Computed values

amorphous Ga-Zn oxide (Ga:Zn = 1:1), O atom (bonded to 2 Ga and 2 Zn at 1.84 to 2.28 Å), defect-free, quenched sample 3 by LAK on r2SCAN geometries (remark: such values missed their lab check; a learned potential made the glass) => ¹⁷O quadrupolar coupling constant C_Q -2.42 MHz
4H-carborundum, defect pair of a vanadium-on-silicon substitution and a carbon interstitial, 4H polytype, charge +2, Cs symmetry, local vibrational mode: the highest of 3 found about its light atoms by r2SCAN meta-GGA (remark: further local modes may be missing) => harmonic wavenumber 1293 cm^-1, harmonic LVM frequency (defect carbon as ¹³C instead of ¹²C) 1257 cm^-1, ω_harm (¹²C → ¹³C at one C 1.44 Å from defect C) 1282 cm^-1
hexagonal AlTi2N (No. 194), interstitial chlorine (Cl_i) diffusion, along the fastest axis, which lies in the (001) plane, Cl2 pressure of 1 bar, dilute-solution approximation, ignoring compound phases by PBEsol + harmonic transition-state theory on rescaled r2SCAN geometries and vibrations (remark: not checked against measurements; one saddle of the network is mostly a move of host atoms, with an assumed prefactor) => log₁₀ of the permeability Φ (atoms m⁻¹ s⁻¹) at 100 °C -25.2, log₁₀ of the permeability Φ (atoms m⁻¹ s⁻¹) at 400 °C -6.3, log₁₀ of the permeability Φ (atoms m⁻¹ s⁻¹) at 800 °C 2.6
monoclinic ZrO2 (P21/c), La on Zr's site next to Si on Zr's site, charge -1, C1 symmetry by RPBE at r2SCAN's lattice => mean separation of the defect's silicon atom from 4 neighbouring oxygen atoms 1.667 Å
MoSSe (S-Mo-Se upward) sliding atop MoSSe (Se-Mo-S upward) from AbA BcB to AbA CaC stacking, under a normal load of 2 GPa, stacking sequence read from the bottom, uppercase = anion by optB86b-vdW (remark: not checked against measurements; sensitive to the choice of valence shells) => shear domain wall energy (Frenkel-Kontorova model) 1.239 eV/nm, FK-model line energy of a tensile stacking boundary 1.989 eV/nm, tensile domain wall thickness in the FK model 4.61 nm
quartz-type germanium(IV) oxide, defect pair of an aluminum-on-germanium substitution and a nitrogen-on-oxygen substitution, Q = 0, S = 1, ~C1 by HSE06 hybrid DFT => total spin-up minus spin-down population of the Al atoms 0.00 electrons, total spin-up minus spin-down population of the Ge atoms 0.00 electrons, total spin-up minus spin-down population of the N atoms 1.84 electrons, total spin-up minus spin-down population of the O atoms 0.16 electrons
a single Pt adatom on V(110) by GGA-PBEsol => closest V separation at the diffusion saddle point (lowest-barrier hop) 2.35 Å, perpendicular height at the transition state for the most favourable hop, referenced to the clean surface's highest atom 1.82 Å, net Bader charge at the saddle point of the lowest-energy hopping path -0.94 e, absolute Hirshfeld spin moment of the adatom at the saddle point of the easiest hop 0.00 μ_B
amorphous Ga-Zn oxide (Ga:Zn = 5:1), O atom (bonded to 2 Ga and 1 Zn; 3.83 Å from the defect) at interstitial H (charge -1; as H on metal; nearest metals Zn at 1.7 Å, Ga at 1.7 Å, Zn at 2.8 Å, Ga at 3.1 Å and Ga at 3.1 Å) by HSE06 on r2SCAN geometries (remark: such values missed their lab check; a learned potential made the glass; usually not the lowest form at this charge) => ¹⁷O quadrupolar coupling constant C_Q 6.04 MHz
a-InGaO (In:Ga = 2:1), O atom (neighbours Ga at 1.93 Å (which has 5 O), In at 2.13 Å (5 O), In at 2.14 Å (5 O); 2.8 Å from the defect) at an O vacancy (charge 0; the missing O was bonded to 2 In and 1 Ga; nearest metals Ga at 1.7 Å, In at 1.9 Å, In at 2.4 Å, In at 3.0 Å and Ga at 3.1 Å) by r2SCAN meta-GGA (remark: not checked against measurements; a learned potential made the glass; with the core hole its sign may differ) => initial-state oxygen 1s core-electron binding energy minus its mean value in the film without defects -0.14 eV, defect-induced initial-state shift in the O 1s binding energy of the same atom 0.41 eV
a-GaZnO (Ga:Zn = 1:2), H atom (neighbours Zn at 1.63 Å (which has 3 O), Zn at 1.73 Å (4 O), Zn at 1.97 Å (4 O); nearest O at 2.47 and 2.49 Å) at interstitial H (charge -1; as H on metal; nearest metals Zn at 1.6 Å, Zn at 1.7 Å, Zn at 2.0 Å, Zn at 2.7 Å and Zn at 3.4 Å) by HSE06 on r2SCAN geometries (remark: such values missed their lab check, which had only other elements; a learned potential made the glass; usually not the lowest form at this charge) => ²H quadrupole coupling constant C_Q 0.043 MHz, quadrupole asymmetry parameter η 0.83
Mo(110)–amorphous Al2O3–Mo(110) junction with O added at an areal density of 6.2 nm⁻², Mo atom (bonded to 1 C at 2.18 Å, 1 O at 2.47 Å and 6 Mo at 2.54 to 3.19 Å; bonded to the added C; in the electrode's outer plane) at interstitial C (in the electrode's outer plane) in a stack by r2SCAN meta-GGA (remark: one small model of the interface; the stack has a lower, rebuilt form; includes a wider rearrangement of the stack) => Bader atomic charge QB(Mo) in the electronic ground state 0.40 e
HfZrO4 (hafnium zirconate) (No. 7), oxygen divacancy, first O site with 2 Hf and 1 Zr neighbours (average 2.11 Å), second O site with 2 Hf and 2 Zr neighbours (average 2.19 Å), total moment 1 μB in the +3 charge state and 0 μB in the +2 state, +3 state in a metastable structure by DD-r2SCAN (remark: one charge is never the lowest (negative U); the pair isn't bound at some charges; such values missed their lab check) => vertical emission energy for recombination of a conduction band electron with the defect in charge state +3 1.36 eV, optical ionization energy (vertical) for electron detrapping from charge +2 3.37 eV
gaseous NF2Br, name: bromodifluoroamine by binary-encounter-Bethe (BEB) theory on G0W0 levels//ωB97X-D3(BJ) (remark: not checked against measurements) => total electron impact ionisation cross-section at 100 eV 7.70 Å², total electron impact ionisation cross-section at 200 eV 6.58 Å², total electron impact ionisation cross-section at 500 eV 4.11 Å², total electron impact ionisation cross-section at 1000 eV 2.56 Å²
(110) surface of GaAs with one OH group bonded to each outermost gallium and one hydrogen atom to each outermost arsenic, band of the O-H stretch of hydrogen-bonded OH bonded to Ga (one mode per cell) at the reacting site after the step O-H* + MoO2Cl2 → O-MoO2Cl* + HCl, supercell cross-section 1.4 nm² by GGA-PBEsol (remark: the product may have lower forms) => harmonic wavenumber 3434 cm^-1
hydroxylated monoclinic HfO2(-111), with 2.3 terminal OH and 2.3 bridging OH per nm², surface O atom (bonded to H and Hf, and to Zn of the adsorbate; 0.2 Å above the adsorbate-free surface's top heavy atom) beside the adsorbed product of the step O-ZnEt* + H2O → O-Zn(OH)* + C2H6 (earlier: ZnEt2 binds at O-H and loses Et as C2H6), coverage 0.76 per nm² by HSE06 ΔSCF on r2SCAN+rVV10 geometries (remark: its lab check passed, but had no case like this; the product may have lower forms) => O 1s core ionization energy (relative to the vacuum level of the surface with no adsorbate, calibrated using one experimental peak) 537.42 eV, oxygen 1s core-electron binding energy shift (ΔCEBE) from the same level in the substrate 2.23 eV
Lu-substituted wurtzite GaN (33.3% cation-site substitution), uniform switching path through layered-hexagonal, (0001) film, ε_biax = -3%, one quasirandom Ga32Lu16N48 cell by DFT-LDA (remark: not checked against measurements) => transition-state energy for polarization switching, relative to the initial polar state 484.0 meV per formula unit, energy difference between the reversed and initial states at fixed dopant positions 2.6 meV per formula unit, Ps along c (ΔP/2) 129.0 μC cm⁻²